Q: What does HSE06 ΔSCF on r2SCAN+rVV10 geometries give for a surface Al atom (bonded to 5 O; 1.3 Å below the adsorbate-free surface's top heavy atom) beside the adsorbed product of the step OH* + CF3COOH → O2CCF3* + H2O on hydroxylated α-Al2O3(0001) surface with 15.3 bridging OH groups per nm² (surface coverage 0.73 nm⁻²) (remark: its lab check passed, but had no case like this; its calibration, in a metal, may not carry over; the product may have lower forms)?
A: The core-level Al 2p3/2 binding energy (from the vacuum level of the adsorbate-free surface, calibrated to one measured line) is 77.84 eV.

Q: What does r2SCAN ΔSCF on r2SCAN+rVV10 geometries give for a surface Al atom (bonded to 6 Ru and 2 Al, and to O of the adsorbate; 0.1 Å above the adsorbate-free surface's top heavy atom) beside intact adsorbed acetic acid on bare RuAl(110) surface (surface coverage 1.00 nm⁻²) (remark: its lab check passed, but had no case like this; its calibration, in a metal, may not carry over)?
A: The core-level Al 2p3/2 binding energy (from the Fermi level, calibrated to one measured line) is 72.30 eV.

Task: estimate the r2SCAN ΔSCF on r2SCAN+rVV10 geometries result for a surface Al atom (bonded to 6 Ni and 2 Al, and to N of the adsorbate; 0.2 Å above the adsorbate-free surface's top heavy atom) beside intact adsorbed tBuNH2 on bare NiAl(110) surface (surface coverage 1.08 nm⁻²) (remark: its lab check passed, but had no case like this; its calibration, in a metal, may not carry over).
Answer: core-level Al 2p3/2 binding energy (from the Fermi level, calibrated to one measured line) 72.79 eV

Task: estimate the r2SCAN ΔSCF on r2SCAN+rVV10 geometries result for a surface Al atom (bonded to 3 N, and to C of the adsorbate; 1.7 Å below the adsorbate-free surface's top heavy atom) beside reacted AlMe2Cl (split into C2H6Al (on Al and F) and Cl (on Al)) on AlN(0001) surface with three F atoms per four surface Al atoms (surface coverage 1.00 nm⁻²) (remark: its lab check passed, but had no case like this; the slab has an unscreened polarization field; the slab's own field lowers the top's lines by roughly 0.55 eV against the substrate's; its calibration, in a metal, may not carry over; other products may be lower).
Answer: core-level Al 2p3/2 binding energy (from the vacuum level of the adsorbate-free surface, calibrated to one measured line) 80.08 eV